compound; symmetry; system; theory; remark; result
AlN; F-43m; Ni substituting for Al, 1 in 27; DFT (PBEsol); -; substitutional energy 5.16 eV
Hf5CoZn4; P4/mmm; (110) surface, 9.1 Å film; hybrid DFT (HSE06); doubtful: it includes the strain energy of another functional's geometry; surface formation energy 1.83 J m⁻²
VSnS2Se2; Pm; two-dimensional (2D) nanosheet, N = 2 layers; rev-vdW-DF2; doubtful; work function φ 5.73 eV
(101)-oriented ordered TaW0.8Mo0.2 surface; P4/mmm; 12.6 Å thick film; rev-vdW-DF2; doubtful: it includes the strain energy of another functional's geometry; surface formation energy 3.74 J m⁻²
MnZrS3; P21/m; (001) surface, 14.4 Å film; DFT-LDA; doubtful: it includes the strain energy of another functional's geometry; surface formation energy 0.75 J m⁻²
HfNbPtS6; P3m1; neutral Pt interstitial, 36-atom cell; rVV10; -; electronic DOS in a window of about ±0.4 eV centered on the Fermi energy 0.293 states/eV per atom
ordered MoS0.5Se1.5; Pmm2; Fe incorporated on the Mo sublattice (site 3 of 4), 1 out of 8; DFT-LDA; -; calculated energy of the lowest unoccupied state relative to the highest occupied state 0.000 eV
LuSb2O4Cl; P4/mmm; P substituting for O, 1 in 16; DFT (r2SCAN); -; "net spin magnetization integrated over the cell 1 Bohr magnetons; largest single-site spin moment (m_max) 0.461 Bohr magnetons"
Zn2Ga3Al6; R-3m; neutral Ga on the Zn site, 44-site supercell, all Δμ = 0 relative to the elemental phases; DFT (r2SCAN); -; E_form 0.09 eV
(100)-oriented NaMg2AlS4 surface; I-42m; 6.0 Å thick film; hybrid DFT (HSE06); -; conduction band minimum below the vacuum level 3.44 eV
(10-11)-oriented Co7Pt6 surface; R-3m; 4.0 Å thick film; DFT (r2SCAN); -; work function φ 4.98 eV
Pd2Cu2Sn; C2/m; -; r2SCAN+SOC; -; electronic DOS in a window of about ±0.2 eV centered on the Fermi energy 0.366 states/eV per atom
Ca2Zn7Al; P-4m2; neutral Zn vacancy defect (site 3 of 5), simulation box of 30 atoms; DFT (r2SCAN); -; "average outward relaxation of the first-neighbor shell around the defect -0.012 Å; greatest distance moved by any host atom 0.094 Å"
Ca2FeN2; C2/m; (001) surface, 11.2 Å film; DFT (PBEsol); not the ground state; surface formation energy 1.19 J m⁻²
Ge2ZrF8; C2/m; two-dimensional (2D) nanosheet, N = 3 layers; HISS; -; conduction band minimum below the vacuum level 1.84 eV
Mg2HfO4; I41/amd; neutral O vacancy defect, simulation box of 28 atoms; hybrid DFT (HSE06); -; "average outward relaxation of the first-neighbor shell around the defect 0.042 Å; greatest distance moved by any host atom 0.083 Å"